DFT results

1. molybdenum disilicide, crystal surface cut parallel to the (4 3 -1) plane, C11b structure, unreconstructed, vicinal to (110), lowest-energy edge termination in PBEsol at midway chemical potentials, whose least coordinated atom is Si with 5 neighbours, stoichiometric: PBEsol (remark: not checked against measurements) specific surface energy 2.6 J m⁻²
2. 4H-silicon carbide (P6_3mc), defect pair of O at an interstitial site and an As-on-Si substitution (O_i–As_Si), 4H polytype, charge 0, spin 1/2, on the quasi-cubic site of Si, about C1 symmetry, nucleus: O with 1 C at 1.38 Å and 2 Si at 1.63 to 2.06 Å, part of the defect, 1.63 Å from the atom with the most spin: PBEsol on HSE06 geometries (remark: this charge is never the stable one; probably depends on the cell's size) isotropic hyperfine interaction with the oxygen-17 nucleus -38.3 MHz, ¹⁷O axial hyperfine parameter b with A∥ = a + 2b -0.34 MHz, e²qQ/h for ¹⁷O -8.60 MHz, Voronoi spin population of the atom 0.010 electrons
3. one Rh atom on a substrate-free GaS single layer with an isolated S vacancy in the uppermost S plane, adsorption from the upper side, relaxed: r²SCAN+rVV10 QB(Rh) -0.44 e, Hirshfeld magnetic moment of Rh 0.61 Bohr magnetons, N↑ − N↓ 1 Bohr magnetons, nearest-neighbor Rh–Ga distance 2.36 Å
4. clean Ru(0001), H2O adsorbed on a full inhibitor layer of butylphosphonic acid (bound by BuPO3H2 → PC4H10O3* + ½ H2; 5.7 per nm²), 1.57 nm² supercell, gas pressure 10 Pa: transition-state theory on optB88-vdW//r²SCAN+rVV10 (remark: r2SCAN+rVV10 missed its lab check on layers' densities and losses; includes a rearrangement of the surface) log10 of the equilibrium fractional coverage by the intact molecule at 250 °C, ignoring reactions -8.1
5. *CH3NC(CH3)NC + *O → *CH2NC(CH3)NC + *OH on Ir(111): harmonic transition-state theory on RPBE//rev-vdW-DF2 log10 of the forward reaction rate per site in s⁻¹ at unit coverages and 200 °C -0.6, log10 of the forward reaction rate per site in s⁻¹ at unit coverages and 300 °C 1.7, log10 of the forward reaction rate per site in s⁻¹ at unit coverages and 400 °C 3.3, log10 of the reverse rate coefficient in s⁻¹ per surface site at 300 °C, for unit coverages of the reacting species 1.5
6. the reaction NiCp(NO)* → Ni(cyclo[CCHCHCHCH])(NO)* + H* on Ni/Si-terminated NiSi(111): rev-vdW-DF2 (remark: this method puts whole depositions too far uphill) reaction energy for separately adsorbed reactants and products -0.09 eV
7. the reaction SiCl2* → SiCl* + Cl* on Co/Si-terminated CoSi(100): r²SCAN+rVV10//rev-vdW-DF2 (remark: the same calculation in rev-vdW-DF2 missed its lab check; the saddle has no imaginary mode on a rigid slab; the slab's lower magnetic state isn't used) intrinsic activation energy of the surface step, from the adsorbed reactant 0.23 eV, apparent activation barrier, referenced to the gas-phase reactant -2.66 eV
8. gas-phase reaction NbF4(NMe2) → NbF4 + NMe2: ωB97M-V//PBE0-D3(BJ) (remark: not checked against measurements) bond dissociation enthalpy (BDE) at 298 K 290.5 kJ/mol, free energy change ΔG for the reaction at 298 K, 1 bar 236 kJ/mol, free energy change ΔG for the reaction at 500 K, 1 bar 198 kJ/mol, free energy change ΔG for the reaction at 700 K, 1 bar 161 kJ/mol
9. gaseous Cr(PF3), name: (trifluorophosphine)chromium: ωB97M-V//ωB97X-D3(BJ) energy change on structural relaxation of the cation after vertical ionization -0.16 eV, energy change on structural relaxation of the anion after vertical electron attachment -0.31 eV
10. gas-phase reaction BH2(tBu) → BH3 + Me2C=CH2: PBE0-D3(BJ) (remark: not checked against measurements) reaction enthalpy ΔHr at T = 298 K 124.3 kJ/mol, ΔS_rxn at 298 K and 1 bar 144 J/(mol K)
11. rutile TiO2 with 3 Ti replaced by Zr in a supercell of 8 formula units, single stress-free SQS cell, Cm, axes as in undistorted rutile, a ≤ b: r²SCAN+rVV10 (remark: not checked against measurements; the cell is polar, so this may be a frozen ferroelectric's response; undoped rutile TiO2 comes out much too soft; includes local shifts around the defects) polarization P from ionic displacements and formal charges 13.1 μC cm⁻²
12. amorphous Si3N4 film surface with NH2 and NH site densities of 4.3 and 4.3 nm⁻², respectively, reaction [C2H3O2]* + Hf(OtBu)4 → OtBu* + [C2H3O2]Hf(OtBu)3 (Hf(OtBu)4 = tetrakis(tert-butoxo)hafnium) at a full inhibitor layer of acetic acid (bound by AcOH + NH2* → C2H3O2* + NH3; 4.3 per nm²), simulation cell cross-section 1.16 nm²: ωB97M-V//r²SCAN+rVV10 (remark: not checked against measurements; its edge-sharing tetrahedra may be unusually reactive; one patch of a glass that a learned potential made; the slab has a lower form) reaction energy before product desorption, relative to the separated reactants -0.86 eV, E(separated products) − E(separated reactants) -0.11 eV
13. gaseous CFBr2I, name: dibromofluoroiodomethane: ωB97M-V//ωB97X-D3(BJ) energy change on structural relaxation of the cation after vertical ionization -0.24 eV, energy change on structural relaxation of the anion after vertical electron attachment -0.95 eV
14. non-crystalline Ga-Zn oxide of metal composition Ga:Zn = 1:5, Zn atom (bonded to 4 O; 3.18 Å from the defect) at interstitial H (charge +1; as a hydroxyl; nearest metals Zn at 2.3 Å, Zn at 2.4 Å, Zn at 2.5 Å, Zn at 2.7 Å and Zn at 2.7 Å): r2SCAN (remark: not checked against measurements; a learned potential made the glass; includes a lasting rearrangement of the glass; without the cell's charged background, about 0.2 eV higher per unit of positive charge; with the core hole its sign may differ) initial-state Zn 1s binding energy relative to the average for zinc in the defect-free film 0.07 eV, initial-state contribution to the Zn 1s binding energy shift, referenced to the same atom with no defect present -0.04 eV
15. bare (010) face of beta-Ga2O3, C atom (in C2H6N; bonded to 3 H and N; one of 2 alike) of the adsorbed product of the step SiMe3(NMe2) → SiMe3* + NMe2*, surface coverage 0.73 nm⁻²: HSE06 ΔSCF on r²SCAN+rVV10 geometries (remark: not checked against measurements; the surface is metastable, as it has a lower form; the product may have lower forms) ΔEB(C 1s) relative to C bound to one N and 3 H in gaseous (CH3)3SiN(CH3)2 -0.06 eV
16. gas-phase EI fragmentation MgClI + e⁻ → [MgCl]⁺ + I + 2e⁻: B2GP-PLYP-D3(BJ)//ωB97X-D3(BJ) (remark: not checked against measurements) thermodynamic threshold (T = 0 K) 11.11 eV
17. H-covered Si(001)-2×1 with rebonded SB steps, reaction Si3H8(g) + H* → SiH3* + Si2H6(g) (exchange with a surface group; the molecule's Si atom gives one of its own H atoms to the leaving group, and takes the surface's) at a surface Si atom that is rebonded to a step, 4.73 nm² cell: transition-state theory on HSE06-D3(BJ)//r²SCAN+rVV10 (remark: not checked against measurements; a lower path may exist) lg(r/s⁻¹) per free surface site, gas → TS, 1 Torr, 400 °C -8.7, lg(r/s⁻¹) per free surface site, gas → TS, 1 Torr, 600 °C -6.4, lg(r/s⁻¹) per free surface site, gas → TS, 1 Torr, 800 °C -4.9, lg(r/s⁻¹) per free surface site, gas → TS, 1 Torr, 1000 °C -3.8, log₁₀ of the first-order rate constant for reaction from the adsorbed state, in s⁻¹, at 400 °C -1.4, log₁₀ of the first-order rate constant for reaction from the adsorbed state, in s⁻¹, at 600 °C 1.8
18. Ag single atom + V_Se(top) + V_Se(bottom), same column, in free-standing 1H-MoSe2 monolayer: r²SCAN+rVV10 (remark: not checked against measurements) out-of-plane migration barrier through the layer from the landing site 2.69 eV
19. Ruddlesden-Popper-type Ca4Sn3O10, sp. gr. P21/c, zero applied stress: PBEsol (remark: not checked against measurements; the Ruddlesden-Popper cell can't hold tilts that may lower it) lowest zone-center optical phonon frequency of the 34-atom cell without LO-TO splitting 75 cm-1, highest zone-centre optical phonon frequency in the 34-atom cell without LO-TO splitting 685 cm-1
20. N on O's site in amorphous In-Ga oxide (In:Ga = 1:2), at an O site originally bonded to Ga at 1.86 Å, Ga at 1.87 Å, Ga at 2.06 Å, Fermi level at the conduction band minimum, against ½N2 and ½O2: r2SCAN (remark: a learned potential made the glass; not checked against measurements, and a related check on crystals missed; one site in one model) formation energy of the defect in the +1 charge state 5.76 eV, formation energy of the defect in the -1 charge state 3.91 eV
21. second transition state in the aqueous cleavage of the Si-N bond of SiF-NH at a corner of the cage Si4(NH)6, whose other corners bear H (a cluster model of silicon nitride) by water (helped by H3PO4), 3 further explicit waters, etchant at 1 mol/L, associative path; at this point: H transfer: ωB97M-V/SMD//B3LYP-D4 bond order (Wiberg) of the Si–N linkage to the departing fragment 0.78, charge of the central Si in Knizia's intrinsic atomic orbital scheme 1.81 e, IAO atomic charge on the departing N atom -1.19 e
22. wurtzite Al0.67Sc0.33N doped with 16.7% In on the cation sites, no applied stress, one SQS realization with cell contents Al24Sc16In8N48: HSE06 (remark: this method missed its lab check) computed E_gap (counting any defect levels) 3.9 eV
23. F/Ge(100), coverage 12.5 F nm⁻², adsorbed on the clean p(2×2) buckled-dimer reconstruction, removal of one surface atom as GeF4(g), 1.28 nm^2 surface supercell: HSE06//r²SCAN+rVV10 (remark: not checked against measurements; a rebuilt layer, which a real surface needn't reach; an upper bound) energy required for removal at the least strongly held site found, any ligands being taken from the surface 1.51 eV
24. pseudomorphic Zn overlayer on Hf(0001), 2 ML coverage: r²SCAN+rVV10 (remark: the slab's magnetism may be an artefact) E_vac − EF 3.65 eV, closest film–substrate contact to Hf, first film layer 2.88 Å, absolute value of the Hirshfeld-projected spin moment per atom, top layer 0.00 Bohr magnetons
25. gas-phase reaction Al(C2H5)2(CH3) → Al(C2H5)(CH3) + C2H5: r²SCAN+rVV10//PBE0-D3(BJ) (remark: not checked against measurements) reaction enthalpy ΔrH at T = 298 K 291.5 kJ/mol
26. reaction SiCl2Br(g) → SiClBr(g) + Cl(g): ωB97M-V//ωB97X-D3(BJ) (remark: not checked against measurements) BDE at 0 K 2.73 eV
27. clean MgO(100) surface, N atom (bonded to 2 C and Hf) of intact adsorbed Hf(NMe2)4, surface coverage 0.71 nm⁻²: r²SCAN on r²SCAN+rVV10 geometries ground-state q_Bader(N) -1.30 e, N Bader charge (core-hole state, incl. hole charge) -1.20 e, Bader electrons gained by the adsorbate upon core-hole creation (overestimates the charge transfer) 0.15
28. amorphous In-Ga oxide (In:Ga = 2:1), Ga atom (bonded to 4 O; 3.95 Å from the defect) at interstitial H (charge -1; as a hydroxyl; nearest metals Ga at 2.4 Å, In at 2.7 Å, In at 2.8 Å, In at 2.8 Å and In at 3.2 Å): HSE06 on r²SCAN geometries (remark: such values missed their lab check; a learned potential made the glass; it may ionize in a larger cell; metals trap two of the electrons, and in HSE06 such forms are almost never as stable as charge +1) ⁷¹Ga QCC (C_Q) 14.9 MHz
29. monoclinic HfO2 (P21/c), P on Hf's site, in its lowest form at each charge: HSE06 (remark: not checked against measurements) charge-state -1 relaxation volume, Fermi level pinned to the valence band edge 5.7 Å3, relaxation volume ΔV_rel of the -1 charge state, Fermi energy at the conduction band edge 5.7 Å3, rate of change of the formation energy with equibiaxial tensile strain in (001), charge -1, Fermi level at the top of the valence band -78 meV/%, dE_f/dε (uniaxial stress ∥ [100], tensile ε > 0, q = -1, EF = E_VBM) -109 meV/%
30. a single Cu adatom on Co(0001) with Bi in a quarter of its top layer: RPBE (remark: not checked against measurements; the adatom is metastable, as it's lower once it enters or rearranges the surface; the added element's arrangement is assumed) Ed (hopping, easiest direction) 0.417 eV, Ea (exchange mechanism, adatom with surface atom) 0.669 eV
31. a Si dangling bond (backed by three Si) near the interface of HfO2/SiO2 on Si(001), 0.6 Å into the Si from interface 4, the lower (001) face of Si against SiO2, total charge 0, reaction: Si-H + H2O → Si-OH + H2: HISS (remark: one path at one site in one model; an end point may not be fully relaxed; the products have a lower arrangement; not checked against measurements) final-state energy minus the summed energies of the separate neutral passivated site and gas-phase H2O molecule 0.29 eV
32. crystalline Si3Ge (P-4m2) with 7.5×10²⁰ cm⁻³ of Ga impurities at 2.08% Si-site occupancy, ordered alloy, periodic array of neutral dopants, site beside 2 Si and 2 Ge, at the undoped r2SCAN lattice, site symmetry mm2, no spin-orbit coupling: HSE06 on r²SCAN geometries (remark: not checked against measurements; another form is close in energy, and other methods may prefer it) ΔE_VBM (doped minus undoped, host cores aligned) 0.155 eV, remaining spectral weight at the top of the valence band 96 %, percentage contribution of gallium to the valence band maximum (VBM) 3.6 %, ΔE_CBM (doped minus undoped, host cores aligned) 0.060 eV, band-unfolding weight of the CBM state 99 %, proportion of the CBM wavefunction residing on Ga 1.2 %